First-principles data

## PbCs₂I₂Br₂ (I4/mmm)
HSE06+D3 results
calculated E_g^dir: 2.61 eV
crystal density: 4.61 g cm⁻³
energy above the convex hull of competing phases: 27 meV atom⁻¹